First-principles data

DFT (PBEsol) gives monoclinic CoAgNi6 (space group P2/m, #10) a total magnetic moment per atom of 0.66 μB/atom.
DFT-LDA predicts that trigonal BaOsSbO6 (space group P312, #149) has a total magnetic moment per atom of 0.15 μB/atom.
AM05 gives LiMn3C (space group Pm-3m) a total magnetic moment per atom of 1.23 μB/atom.
r2SCAN meta-GGA predicts that tetragonal MnRh2In (space group P4/mmm, #123) (under biaxial strain of +2% in the (001) plane, other dimensions fixed) has a total magnetic moment per atom of 1.18 μB/atom.